Task: estimate the r2SCAN meta-GGA result for LaNb7O19 (P321).
Answer: ΔE_f -3.01 eV per atom

Q: What does r2SCAN meta-GGA give for MgCdSn2As4 (I-4)?
A: The ΔE_f is -0.31 eV per atom.

Q: What does r2SCAN meta-GGA give for Er4O4S3 (Amm2, orthorhombic)?
A: The ΔE_f is -3.22 eV per atom.

Q: What does r2SCAN meta-GGA give for Sc4GeSe3 (I4/mmm)?
A: The ΔE_f is -1.66 eV per atom.

Q: What does r2SCAN+rVV10 give for ZrGa2 (Cmmm, orthorhombic)?
A: The ΔE_f is -0.64 eV per atom.

Q: What does r2SCAN meta-GGA give for Y4ScN5 (I4/m, tetragonal)?
A: The ΔE_f is -1.96 eV per atom.

Task: estimate the r2SCAN meta-GGA result for Ti10VBi5 (I422, tetragonal).
Answer: ΔE_f -0.18 eV per atom

Task: estimate the r2SCAN+rVV10 result for BeSnSb2 (I-42d, tetragonal).
Answer: ΔE_f -0.03 eV per atom

Task: estimate the r2SCAN+rVV10 result for schafarzikite-type zinc antimonite.
Answer: ΔE_f -1.52 eV per atom

Task: estimate the r2SCAN meta-GGA result for Cu16CdFe7Sn8Se32 (I-42m, tetragonal).
Answer: ΔE_f -0.37 eV per atom

Q: What does r2SCAN+rVV10 give for Sr4CaO5 (R-3m)?
A: The ΔE_f is -3.07 eV per atom.

Q: What does r2SCANh give for Y8MnSc18N27 (C2/m, monoclinic)?
A: The ΔE_f is -2.01 eV per atom.

Task: estimate the HSE06 hybrid DFT result for tristrontium silicate (P4/ncc, tetragonal).
Answer: ΔE_f -3.04 eV per atom

Task: estimate the r2SCAN meta-GGA result for NaNi3O6 (C2/m, monoclinic).
Answer: ΔE_f -1.18 eV per atom

Q: What does r2SCAN meta-GGA give for WCr47C48 (P-62m, hexagonal)?
A: The ΔE_f is 0.09 eV per atom.

Q: What does r2SCAN meta-GGA give for Y2NiSi (P21/m, monoclinic)?
A: The ΔE_f is -0.67 eV per atom.

Task: estimate the r2SCAN meta-GGA result for Sc2NbN3 (I4/mmm, tetragonal).
Answer: ΔE_f -1.87 eV per atom

Q: What does HSE06 hybrid DFT give for calcium zirconium borate (R-3, rhombohedral)?
A: The ΔE_f is -3.05 eV per atom.

Task: estimate the r2SCAN meta-GGA result for BaMg2Au3 (P6/mmm).
Answer: ΔE_f -0.59 eV per atom

Task: estimate the r2SCAN meta-GGA result for CaAuBi (F-43m).
Answer: ΔE_f -0.81 eV per atom

Task: estimate the r2SCAN meta-GGA result for Mn9Ga7 (P4mm, tetragonal).
Answer: ΔE_f -0.20 eV per atom

Task: estimate the r2SCAN meta-GGA result for Al7CrRu8O32 (P-1, triclinic).
Answer: ΔE_f -1.94 eV per atom

Q: What does r2SCAN meta-GGA give for sudburyite (palladium antimonide) (P63/mmc, hexagonal)?
A: The ΔE_f is -0.43 eV per atom.

Task: estimate the r2SCAN meta-GGA result for Sr9Sn3O2 (P-3m1, trigonal).
Answer: ΔE_f -1.32 eV per atom